First-principles data

formula, symmetry, theory, ⟨μ_spin(Pd)⟩ including induced moments [μB]
Rh3Pd2Pt3, C2/m, DFT (r2SCAN), 0.32